A neutral vacancy on the In sublattice in InPdTiZr in P4mm, tetragonal (cell size N_atoms = 32) was studied in r²SCAN, where its mean outward relaxation of the nearest neighbours around the defect equals -0.039 Å and its maximum host-atom displacement Δr_max equals 0.145 Å. a (010)-oriented Al4AsInP4 surface in Imm2, orthorhombic (7.9 Å thin film) was studied in HSEsol+SOC, where its computed electronic band gap equals 1.45 eV.